Computed values

amorphous In-Ga oxide (In:Ga = 1:1), O atom (bonded to 3 Ga; 3.68 Å from the defect) at an O vacancy (charge +2; the missing O was bonded to 3 Ga; nearest metals Ga at 2.0 Å, Ga at 2.2 Å, Ga at 2.3 Å, Ga at 3.2 Å and In at 3.5 Å); r2SCAN (remark: not checked against measurements; a learned potential made the glass; without the cell's charged background, about 0.2 eV higher per unit of positive charge; with the core hole its sign may differ); initial-state O 1s core-level binding energy shift relative to the O average in the defect-free film: -0.38 eV; initial-state O 1s core-level binding energy shift relative to the same atom in the defect-free structure: -0.13 eV
two-Si-coordinated N dangling bond with extra F near the interface of Si3N4 and the polar faces of Al0.25Ga0.75N, interface 2 between Al0.25Ga0.75N (N face, (000-1)) and amorphous Si3N4, 1.8 Å into the Si3N4; HISS (remark: one site in one model; shallow levels aren't counted; a lower structure may be missing; the passivant doesn't stay bonded at the defect; the defect moves or rebonds away from this site; a nearby site is lower; a lower state of another sort isn't counted; the carrier is trapped on other atoms nearby); preferred charge state in the p-type limit (Fermi level at the Al0.25Ga0.75N VBM): 1 e; favored charge state under n-type-limit conditions, EF = EC of Al0.25Ga0.75N: -2 e
pristine InP(110), I atom (in H2ISi; bonded to Si, and to In of the surface) of reacted SiH2I2 (split into H2ISi (on In and P) and I (on In)), θ = 0.68 nm⁻²; HSE06 ΔSCF on r²SCAN+rVV10 geometries (remark: its lab check passed, but had no case like this; other products may be lower); I 3d5/2 core-level binding energy (CLBE, from the surface's pre-adsorption vacuum level, aligned to one measured peak): 625.46 eV
SiH2CH3 adsorbate on a tetragonal MoSi2(112) slab with Si termination and a pre-existing Si adlayer of 16.9 atoms/nm², lateral cell area: 1.24 nm²; rev-vdW-DF2 (remark: this method missed its lab check on clean surfaces; the surface itself rearranges; the layer rearranges into a lower form than its reference); ΔEf (vs. CH4(g), SiH4(g), H2(g)): -0.61 eV; change in E_ads with respect to the pristine surface (positive = less strongly bound): 0.02 eV
amorphous oxide of In and Zn in the atomic ratio 5:1, O atom (bonded to 3 In and 1 Zn; 2.78 Å from the defect) (the higher in coupling of 2 such) at an O vacancy (charge 0; the missing O was bonded to 3 In; nearest metals In at 1.5 Å, In at 1.9 Å, In at 2.7 Å, In at 2.8 Å and Zn at 2.9 Å); r2SCAN (remark: such values missed their lab check; a learned potential made the glass); ¹⁷O QCC (C_Q): 2.91 MHz; EFG tensor asymmetry: 0.87
rhombohedral Sb2Te3, Nb-on-Sb substitution, μi = μi(pure element) for every species; rev-vdW-DF2 with HSE06 band edges (remark: an unsure finite-size correction; not checked against measurements); formation energy with the Fermi level at midgap: 0.25 eV; defect charge state q (EF at midgap): 2 e
amorphous oxide of Ga and Zn in the atomic ratio 1:1, O atom (of a hydroxyl; neighbours Zn at 1.96 Å (which has 5 O), Zn at 2.08 Å (4 O); H at 0.970 Å; 0.97 Å from the defect) at interstitial H (charge -1; as a hydroxyl; nearest metals Ga at 2.5 Å, Zn at 2.6 Å, Zn at 2.8 Å, Zn at 2.8 Å and Ga at 3.1 Å); LAK ΔSCF on r²SCAN geometries (remark: a learned potential made the glass; metals trap two of the electrons; includes a lasting rearrangement of the glass; without the cell's charged background, about 0.2 eV higher per unit of positive charge); EB(O 1s) − ⟨EB(O 1s, defect-free film)⟩: 0.16 eV
reaction Si2H6* → 2 SiH3* on Si-terminated IrSi(011) (axes b < a < c) precovered with 4.4 PF3 per nm², lateral cell area: 1.57 nm²; rev-vdW-DF2 (remark: this method missed its lab check on clean surfaces' barriers; only an estimate, as no saddle converged; it binds differently on the clean surface; the clean surface's value is doubtful; further bonds break past the saddle); ΔETS relative to the clean surface (gas-phase reference for both): 0.87 eV
adsorbed SiHI2 on the silicon-terminated (10-12) surface of TaSi2 already bearing 7.9 CH3O per square nanometer, lateral cell area: 1.53 nm²; r²SCAN+rVV10//rev-vdW-DF2 (remark: the same calculation in rev-vdW-DF2 missed its lab check on clean surfaces; the surface itself rearranges; the layer rearranges into a lower form than its reference; the search may have missed a lower arrangement of the layer; may include a further rebuilding of the surface); ΔEf (vs. HI(g), SiH4(g), H2(g)): -1.57 eV
In2O3 in non-crystalline form, reaction In-O + HBr → In-Br + H-O of one molecule with one In-O bond, one bond chosen for a low-lying TS, d(In–O) = 2.06 Å, ∠In–O–In = 119° and 122° from this bond, 5 O on the attacked In, 3 In on the leaving O; PBE0-D3(BJ) on r²SCAN+rVV10 geometries (remark: the same calculation in r2SCAN+rVV10 missed its lab check on reaction energies; a learned potential made the glass; other bonds change too; the search is unsure in glasses with a metal; the molecule falls apart with no barrier; the attacked bond doesn't fully break; includes a lasting rearrangement of the glass); ΔEr with respect to the isolated gas molecule and the empty glass host (exothermic if < 0): 0.05 eV
monoclinic HfO2 in P2_1/c, No. 14, pair made of the N interstitial and a Nb-on-Hf substitution, charge +2, atom: O with 1 N at 1.44 Å, 2 Hf at 2.16 to 2.41 Å and 1 Nb at 2.19 Å, 1.4 Å from the defect; PBEsol ΔSCF on r²SCAN geometries (remark: such values missed their lab check); O 1s core-level shift relative to the same site in the perfect crystal: 2.81 eV; O 1s core-level shift with respect to the site-averaged pristine bulk value: 2.58 eV
substitutional Co on Al sites at the NiAl(110)/TaN(0001) interface (WC-type TaN, Ta-terminated), solute coverage 1 atom per 1.51 nm², 13:20 coincidence cell, 16.1° rotation, TaN strained 1.5% and -0.6%; r2SCAN (remark: this method missed its lab check; an idealized interface, with no sites tried inside the TaN; the host has moments that may be an artifact; its electronic state is unsure; the conductor would break within itself first); Rice-Wang embrittlement energy per solute atom, signed negative for embrittlers and positive for cohesion enhancers, solute ending up on the NiAl fracture surface: 0.82 eV; change in work of separation per unit area, solute on the NiAl fracture surface: 0.09 J m-2
zinc-blende SiGe in F-43m, vacancy of Ge next to interstitial O, an ordered alloy, net spin 1 μB at charge -1 and 0 μB at charge -2; HSE06 (remark: the same atoms are lower as another defect); double acceptor level (-/2-) above Ev: 0.82 eV; double acceptor level (-/2-) below Ec: 0.27 eV
F-terminated α-cristobalite SiO2(101) (4.9 F nm⁻²), etch step (*O)3SiF + CF3(g) → (*O)2SiF(CF3) + *O• (CF3• breaking the Si-O back bond, from the Si side), 1.63 nm² slab model; HSE06-D3(BJ)//r²SCAN+rVV10 with a ωB97M-V cluster correction (remark: not checked against measurements); reactant adsorption energy (negative if bound): -0.15 eV; ΔE (separated reactants → product): 2.23 eV
Ru in place of Si at the coincidence heterointerface of tetragonal MoSi2(110) and Si-terminated zinc-blende (3C) SiC(111), preferred site, area per solute 0.71 nm², surface cell ratio 4:9, relative rotation 0.1°, residual SiC strain -2% / -2.3%; r2SCAN (remark: an idealized interface, with no sites tried inside the SiC; may not be fully relaxed); closest Ru-Si separation at the solute atom: 2.35 Å; closest Ru-Mo separation at the solute atom: 2.47 Å; Bader charge of solute Ru: -0.72 e; m_Hirshfeld of the Ru solute: 0.00 μB; ruthenium solute atomic volume from Voronoi analysis: 14.5 Å^3
HfZrO4 in Pc, No. 7, pair made of an O vacancy defect and a La-on-Zr substitution, spin-1/2 center of approximate C1 symmetry in the 0 charge state, on the O site bonded to 1 Hf and 2 Zr (mean bond length 2.11 Å), polar o-phase, Hf and Zr ordered on alternate (001) planes; r²SCAN on HSE06 geometries; total spin population on the Hf atoms: 0.28 electrons; total spin population on the La atoms: 0.20 electrons; total spin population on the O atoms: 0.32 electrons; total spin population on the Zr atoms: 0.20 electrons
α-BeO, B-on-Be substitution, charge -3, atom: B with 1 O at 1.38 Å and 4 Be at 1.77 to 2.06 Å, part of the defect; r2SCAN; QTAIM atomic charge of B in the ground state: -0.66 e
H–Ge(100)(2×1) with one Ge–H bond per dimer atom, Cl atom (in ClFH; bonded to H and F) of reacted ClF3 (split into ClF (on H) and 2 × F (on Ge)), θ = 0.78 nm⁻²; r²SCAN ΔSCF on r²SCAN+rVV10 geometries (remark: other products may be lower; less sure, as electrons probably drifted into a level that the hole pulls down); Cl 2p3/2 core-level binding energy (CLBE, from the surface's pre-adsorption vacuum level, aligned to one measured peak): 203.79 eV
aqueous cleavage of the Si-O bond of Si(CH3)3-OH (a cluster model of a low-k organosilicate) by OH⁻, 3 additional explicit water molecules, 1 M etchant, associative mechanism; ωB97M-V/SMD//B3LYP-D4 (remark: this method missed its lab check); reactant-complex free energy at 25 °C, referenced to the free reactants: 7.4 kJ mol⁻¹; relative Gibbs energy of TS1 (Si-O formation, 25 °C, separated reactants taken as zero): 73.0 kJ mol⁻¹; relative Gibbs energy of the intermediate adduct (25 °C, separated reactants taken as zero): 60.9 kJ mol⁻¹; relative free energy of TS2 at 25 °C (Si-O cleavage, separated reactants taken as zero): 75.2 kJ mol⁻¹; ΔG of the product complex vs. separated reactants (25 °C): 8.0 kJ mol⁻¹
a C dangling bond (backed by three Si) with Sb in place of the C near the interface of SiO2 on the polar faces of 4H-SiC, 1.0 Å into the 4H-SiC from interface 2, the C face, (000-1), of 4H-SiC against SiO2; HISS (remark: one site in one model; its depth differs with its charge; the same calculation in HSE06 missed its lab check); position of the +1/0 charge transition level relative to the valence-band maximum of 4H-SiC: 0.65 eV
(001) surface of monoclinic ZrO2, bare and reconstructed, recoil ejection of O from the surface, outermost O atom with 2 O-Zr bonds to the surface, recoil along the outward surface normal, 1.07 nm² cell, 0 K; PBEsol on r²SCAN geometries (remark: not checked against measurements); rigid dissociation energy for loss of neutral O (no atoms relaxed): 9.79 eV
the reaction Ti(CH3CH(CH3)O)* → Ti(CH3CH(CH2)O)* + H* on Si/Ti-terminated C54-TiSi2(131) (axes a < b < c); RPBE//rev-vdW-DF2 (remark: this method puts whole depositions too far uphill); reaction energy E_rxn, non-interacting separate adsorbates: 0.39 eV
hexagonal La2O3, pair made of the H interstitial and a Zr-on-La substitution, charge 0, C1 but nearly Cs symmetry, local vibrational mode: the 2nd highest of 5; PBEsol at r²SCAN's lattice (remark: the structure may be metastable in r2SCAN); harmonic wavenumber for a supercell of 70 lattice sites with single-k-point sampling: 907 cm⁻¹
hafnon (HfSiO4), pair made of a P-on-Si substitution and a P-on-Si substitution, minimum-energy configuration at every charge state; HSE06 (remark: the pair may not be bound; not checked against measurements); CTL (+2/0) referenced to the valence band edge, cell volume changed hydrostatically by -1.5%: 5.532 eV; CTL (+2/0) referenced to the valence band edge, cell volume changed hydrostatically by +1.5%: 5.414 eV; ε(+2/0) − E_VBM at -2% biaxial (001) strain: 5.475 eV; ε(+2/0) − E_VBM at +2% biaxial (001) strain: 5.462 eV; (+2/0) charge transition level above the VBM at -1% strain under uniaxial stress along [100], most favorable defect orientation: 5.473 eV; (+2/0) charge transition level above the VBM at +1% strain under uniaxial stress along [100], most favorable defect orientation: 5.475 eV